Simulation summary

compound & system & method & remark & result \\
\hline
InGaZnO$_4$ (amorphous, quench rate = 270 K/ps) & Zn atom (bonded to 4 O; 3.27 Å from the defect) at an O vacancy (charge +2; the missing O was bonded to 1 Ga and 2 Zn; nearest metals Ga at 2.0 Å, Ga at 3.0 Å, Zn at 3.0 Å, Zn at 3.0 Å and Ga at 3.1 Å) & LAK on r²SCAN geometries & such values missed their lab check; a learned potential made the glass; includes a lasting rearrangement of the glass & ⁶⁷Zn C_Q 24.7 MHz \\
amorphous oxide with a metal composition of In:Ga:Zn = 1:1:2 & Zn atom (bonded to 5 O at 2.00 to 2.17 Å), quenched structure 2, no defects & DFT (r2SCAN) & such values missed their lab check; a learned potential made the glass & ⁶⁷Zn C_Q 21.6 MHz; asymmetry parameter of the nuclear quadrupole interaction 0.44 \\
In-Zn-O in the amorphous phase (In:Zn at. ratio 1:3) & Zn atom (bonded to 4 O; 3.44 Å from the defect) at an O vacancy holding one H (charge -1; as H on metal; the missing O was bonded to 2 In and 2 Zn; nearest metals Zn at 1.8 Å, In at 2.0 Å, In at 2.3 Å, Zn at 2.4 Å and Zn at 3.3 Å) & LAK on r²SCAN geometries & such values missed their lab check; a learned potential made the glass; it may ionize in a larger cell; metals trap two of the electrons, and in HSE06 such forms are almost never as stable as charge +1 & ⁶⁷Zn C_Q -17.1 MHz \\
amorphous oxide with a metal composition of In:Ga:Zn = 1:1:4 & Zn atom (bonded to 4 O; 3.23 Å from the defect) at an O vacancy holding one H (charge -1; as H on metal; the missing O was bonded to 1 Ga and 2 Zn; nearest metals Ga at 1.9 Å, Zn at 2.0 Å, Zn at 2.5 Å, Zn at 3.5 Å and Zn at 3.6 Å) & DFT (r2SCAN) & such values missed their lab check; a learned potential made the glass; metals trap two of the electrons, and in HSE06 such forms are almost never as stable as charge +1; includes a lasting rearrangement of the glass & ⁶⁷Zn C_Q 13.7 MHz; asymmetry parameter of the nuclear quadrupole interaction 0.83 \\
amorphous oxide with a metal composition of In:Ga:Zn = 3:1:2 & Zn atom (bonded to 4 O; 3.94 Å from the defect) at an O vacancy (charge 0; the missing O was bonded to 2 In and 2 Zn; nearest metals Zn at 1.7 Å, In at 2.0 Å, Zn at 2.3 Å, In at 2.5 Å and In at 3.2 Å) & DFT (r2SCAN) & such values missed their lab check; a learned potential made the glass; it may ionize in a larger cell & ⁶⁷Zn C_Q 19.7 MHz; asymmetry parameter of the nuclear quadrupole interaction 0.61 \\